First-principles data

At the transition-state theory on ωB97M-V//r2SCAN+rVV10 with a CCSD(T) cluster correction level, the etch step (*O)3SiF + HF(g) → (*O)2SiF2 + *OH (HF breaking the Si-O back bond) on OH-terminated a-SiO2, 4.1 OH/nm² (at a site where one Si atom starts bonded to F at 1.58, O at 1.60, O at 1.61, O at 1.63 Å, 1.45 nm² cell) (remark: r2SCAN+rVV10 missed its lab check on barriers; one patch of a glass that a learned potential made; one site of one small amorphous model; the reference surface relaxed to a lower form; the surface is metastable, as it has a lower form) shows a log10 of the kinetic constant in s⁻¹ for the adsorbed molecule passing over the barrier at 25 °C of -11.6, a log10 of the kinetic constant in s⁻¹ for the adsorbed molecule passing over the barrier at 250 °C of -1.1 and a log10 of the kinetic constant in s⁻¹ for the adsorbed molecule passing over the barrier at 600 °C of 4.4.